Q: What does r²SCAN+rVV10 give for the band of the antisymmetric Sn-H stretch of SnH3 bonded to Ge (2 modes per cell) at the reacting site after the step SnH4(g) → SnH3* + H* (at the two atoms of one dimer (bare Ge and bare Ge)) on Si(001)-(2×1):H surface (termination intact outside the sites involved) (2.4 nm² supercell) (remark: the product may have lower forms)?
A: The harmonic wavenumber (intensity-weighted mean) is 1910 cm-1, the anharmonic wavenumber (Morse estimate) is 1846 cm-1 and the harmonic wavenumber with D in place of H is 1358 cm-1.

Q: What does r²SCAN+rVV10 give for one Na atom on free-standing monolayer 1H-MoSe2 with two neighbouring empty Se columns (at the transition state for passing through)?
A: The distance from the sheet's mid-plane is 0.00 Å, the Bader charge of Na is 0.79 e, the Hirshfeld moment of Na is 0.05 μB, the net spin moment is 1 μB, the shortest Na-Mo distance is 2.51 Å and the shortest Na-Se distance is 2.91 Å.

Q: What does HSE06 give for the point defect H_i in B-tantalum(V) oxide (C2/c) (remark: a lower state may be missing; a charge may not be stable; the host's gap is unsure; not checked against measurements)?
A: The transition level above valence band (+1/0) is 4.45 eV, the transition level below conduction band (+1/0) is 0.31 eV, the transition level above valence band (0/-1) is 4.45 eV and the transition level below conduction band (0/-1) is 0.31 eV.

Q: What does LDA give for hafnium-doped wurtzite Al0.75Sc0.25N (6.25% of the cation sites) with 2.08% compensating cation vacancies (fully relaxed Al32Sc12Hf3N48 supercell, one special quasi-random structure) (remark: the same calculation in HSE06 missed its lab check)?
A: The theoretical band gap (counting any defect levels) is 2.5 eV.